Within HSE06, Ti incorporated on the Lu sublattice in C2LiLuO6 (R-3, rhombohedral) (1 in 4) is found to have a calculated HOMO-LUMO gap of 3.162 eV, a net spin magnetisation per cell of 1 μB and a maximum local spin moment of 0.908 μB.

Mn3O8Te (C2/m, monoclinic) was studied in r2SCAN+rVV10 (remark: not the ground state; doubtful: the cell may not be fully relaxed), where its a equals 9.197 Å, its b-axis length equals 5.897 Å, its c-axis length equals 4.593 Å and its ∠(a, c) of the conventional cell equals 92.82 deg.

Ca2Pd4AlGe3 (P-4m2) was studied in r2SCAN, where its a equals 4.190 Å and its c-axis length equals 10.59 Å.

Within PBEsol, the neutral Zr vacancy (15-fold site) in MgNZr3 (Cmcm, orthorhombic) (30-atom cell, from the pure elements) is found to have an E_form of 3.58 eV.